First-principles data

According to PBEsol, In2AlGa5P6Sb2 (Cm, monoclinic) has an energy of mixing from InGa3P3Sb and InAl3P3Sb in the P3m1 structure of 13.62 meV/atom.